{"formula": "PdNiGeSi", "sg": "Pm", "xc": "WC", "N(E) within ~0.2 eV of E_F [states/eV per atom]": 0.257}
{"formula": "PtTl4", "sg": "Im-3m, cubic", "xc": "revTPSS", "remark": "doubtful", "N(E) within ~0.2 eV of E_F [states/eV per atom]": 0.646}